Calculations on a neutral Ta-on-Se antisite in TaMoS2Se2 (P-6m2) (under -3% of biaxial strain in the (0001) plane (on the ordered crystal's own axes), 24-atom cell) with PBE+D3(BJ) yield an average outward breathing displacement of the defect's nearest neighbours of -0.027 Å and a maximum atomic displacement in the host lattice of 0.160 Å.
Calculations on HfTi3N2 (Amm2) with LAK yield a density of states within about 0.4 eV of the Fermi energy of 0.439 states/eV per atom.